DFT-r2SCAN gives orthorhombic uranium borocarbide (Pnma) (anion: C) an energy of hydrolysis to CH4 of -3.06 eV per H₂O.